{"compound": "cubic Zn2Ge", "space_group": "Fm-3m", "method": "revTPSS", "mean atomic volume [Å^3/atom]": 16.6}
{"compound": "rhombohedral ordered AlP0.5As0.5", "space_group": "R3m", "system": "-1.5% [1-100] uniaxial strain, lateral dimensions fixed", "method": "PBEsol", "lowest Γ-point phonon frequency excluding acoustic modes (imaginary reported as negative) [cm^-1]": 82.71, "orientationally averaged electronic relative permittivity ε_r,∞": 8.858, "static refractive index n(0) averaged over directions": 2.976}